{"formula": "Ca3CuPt", "sg": "Pmmn, No. 59", "xc": "DFT-r2SCAN", "states at the Fermi level [per eV per atom]": 0.49}